{"compound": "low-density a-InGaZnO₄ (ρ = 5.53 g/cm³)", "system": "O atom (bonded to 1 In, 2 Ga and 1 Zn at 1.92 to 2.28 Å), pristine structure from quench run 2", "method": "LAK on r2SCAN geometries", "remark": "such values missed their lab check; a learned potential made the glass", "nuclear quadrupole coupling constant C_Q of ¹⁷O [MHz]": 1.90}